Calculated properties

Cs3BS2O in Pm by DFT-PBEsol => electron effective mass 0.68 m_e